Calculated properties

According to DFT-PBEsol, the (100) facet of ordered PdGe$_{0.5}$Si$_{0.5}$ (Pmn2$_{1}$) (5.2 Å slab) has a surface energy σ of 1.40 J/m².
According to PW91, neutral V$_\text{Sb}$ in half-Heusler NbFeSb (24-atom supercell, elemental reference states) (remark: doubtful: it includes the strain energy of another functional's geometry) has a formation energy of 5.32 eV.
According to DFT-PBEsol, ordered Ge$_{0.5}$Si$_{0.5}$O$_{2}$ (Pc) has a cell volume per atom of 15.0 Å³ per atom.
At the MACE-MPA-0 (machine-learned potential) level, ordered SrHf$_{0.5}$Zr$_{0.5}$O$_{3}$ (P4/mcc) shows a cell volume per atom of 14.2 Å³ per atom.
According to DFT (LDA), the (100) facet of MoGeSi (Pmn2$_{1}$) (8.4 Å slab) has a mean NN distance of 2.494 Å, a slab thickness d between the centres of the outermost atoms of 6.901 Å and a shortest nearest-neighbor distance of 2.435 Å.
At the DFT-PBEsol level, the (10-10) surface of hcp Ru (P63/mmc) (14.1 Å film) shows a computed E$_{g}$ of 0.00 eV. In experiments on bulk Ru (hexagonal, P63/mmc), the band gap is 0 eV (a metal, no gap).
At the DFT-r2SCAN level, TaNbO$_{5}$ (C2/m) shows a formation energy per atom of -3.01 eV/atom.
According to DFT-r2SCAN, the (110) facet of zincblende GaN (8.1 Å slab) has a surface energy σ of 2.03 J/m².
According to DFT (LDA), the (110) facet of HfSiO$_{4}$ (I4$_{1}$/amd) (4.6 Å slab) has an IP of 8.12 eV.
At the DFT-PBE level, the (100) facet of ZrCoH$_{3}$ (Cmcm) (3.5 Å slab) shows a magnetic moment of 0.25 μB/atom.
According to DFT (LDA), Zn$_\text{Sn}$ in Mn$_{2}$HgSn (Pmmm) (1 in every 8 substituted) (remark: doubtful: it includes the strain energy of another functional's geometry) has a substitutional energy of -0.17 eV.
At the AM05 level, Nb$_\text{Ta}$ in CuTaS$_{3}$ (Pnma) (1 in every 8 substituted) (remark: doubtful: it includes the strain energy of another functional's geometry) shows a substitutional energy of 0.06 eV.
According to DFT-PBE, Ta$_\text{Hf}$ in B3 HfN (1 in every 16 substituted) has an average DOS within approximately ±0.4 eV of the Fermi level of 0.343 states/eV per atom.
At the DFT-PBE level, B27 TiSi shows a formation energy per atom of -0.77 eV/atom. In the lab, TiSi (Pnma) shows a formation enthalpy of -164.6 kJ/mol (298 K).
According to DFT-HSE06, the (11-20) surface of SiGe (R-3m) (7.9 Å film, hydrogen-capped) has a computed E$_{g}$ of 1.80 eV. As measured, Si0.5Ge0.5 (alloy, amorphous) has an optical gap of 1.43 eV (film, hydrogenated a-Si,Ge:H, about 50 at.% Ge, magnetron sputtered, Tauc plot).
According to MACE-MPA-0+D3(BJ) (machine-learned potential), a sheet of ZrSSe (P3m1) (3-layer) has a cleaving energy of 0.45 J/m².
According to DFT-PBE, a sheet of GeSb2SeTe3 (R3m) (1 layer) (remark: doubtful) has an electron affinity χ of 4.58 eV.
According to DFT (LDA), a (001) film of HfC (ca. 12 Å thick, outermost hafnium exchanged for niobium) has a vacuum work function of 4.01 eV.
At the DFT (LDA) level, the (11$\bar{2}$0) facet of Li$_{3}$Sb (P6$_{3}$/mmc) (11.4 Å slab) shows an electron affinity χ of 3.73 eV. When Li3Sb (hexagonal, P63/mmc) is measured, the electron affinity is 2.9 eV (n-type).
At the DFT-PBEsol level, neutral O$_\text{i}$ in Hf$_{4}$C$_{3}$N (Pm$\bar{3}$m) (32-atom supercell, elemental reference states) shows a formation energy of 0.65 eV.
According to DFT-PBE, the (11-20) surface of TaSiC2 (R3m) (6.4 Å film) has an IP of 4.30 eV.
At the DFT-PBE level, K$_{4}$BiSbO$_{5}$ (Amm2) shows a cell volume per atom of 23.0 Å³ per atom.
At the PET-OMat-S (machine-learned potential) level, the (0001) facet of hexagonal close-packed Lu (16.4 Å slab) shows a surface energy σ of 0.87 J/m².
At the DFT (LDA) level, a neutral C-on-Si antisite (next to 4 C) in CSi2 (P3m1) (24-atom cell) shows an average DOS within approximately ±0.4 eV of the Fermi level of 0.218 states/eV per atom.